According to r2SCAN on r2SCAN+rVV10 geometries, one He atom in glassy MgSiO3 (most stable site in a single supercell, center 2.52 Å from the nearest unperturbed host atom, shortest guest–host distance d(He–Mg) = 2.49 Å) (remark: not checked against measurements; a learned potential made the glass; bonds of the glass change) has an incorporation energy E_inc (free-gas reference, negative means bound) of 0.01 eV.